r²SCAN+rVV10 predicts that a Si atom (bonded to H and 3 C) of intact adsorbed SiHMe3 on bare monoclinic HfO2(-111) (coverage 0.76 per nm²) has a Si-H bond distance of 1.51 angstrom, a Si-C bond distance of 1.86 angstrom and a height h above the top non-H atom of the adsorbate-free slab of 1.9 angstrom.
r²SCAN+rVV10 gives a Si atom (bonded to H and 3 N) of intact adsorbed SiH(NMe2)3 on bare W(110) (coverage 0.88 per nm²) (remark: at best metastable, as a reacted form is lower) a Si-H bond distance of 1.53 angstrom, a Si-N bond distance of 1.87 angstrom and a height h above the top non-H atom of the adsorbate-free slab of 2.5 angstrom.
r²SCAN+rVV10 predicts that a surface Si atom (bonded to H and 2 Si; level with the adsorbate-free surface's top heavy atom) beside adsorbed atomic Cl on Si(100)-(2×1), with one H on each dimer atom (coverage 0.85 per nm²) (remark: a bond of the surface opens) has a Si-H bond distance of 1.49 angstrom and an internuclear distance of the silicon-silicon bond of 2.31 angstrom.
r²SCAN+rVV10 predicts that a surface Si atom (bonded to H and 3 N; 0.2 Å below the adsorbate-free surface's top heavy atom; one of 2 alike) beside reacted GeH4 (split into GeH3 (on N and Si) and H (on Si)) on clean β-Si3N4(0001) surface (coverage 0.67 per nm²) (remark: the surface is metastable, as it has a lower form; other products may be lower) has a Si-H bond distance of 1.46 angstrom, a shortest Si–N bond length of 1.73 angstrom and a max. Si-N bond distance of 1.80 angstrom.
r²SCAN+rVV10 predicts that a Si atom (bonded to H and 3 C) of intact adsorbed SiHMe3 on pristine Si0.5Ge0.5(100) with buckled dimers in a p(2×2) arrangement (coverage 0.82 per nm²) (remark: one random arrangement of the alloy) has a Si-H bond distance of 1.58 angstrom, a Si-C bond distance of 1.85 angstrom and a height h above the top non-H atom of the adsorbate-free slab of 2.2 angstrom.